DFT results

Within rev-vdW-DF2, I adatom on the Ru(0001) surface with an initial CO areal density of 9.8 nm⁻² (1.02 nm² cell) is found to have a shortest adsorbate-to-substrate I–Ru bond distance of 2.68 angstrom.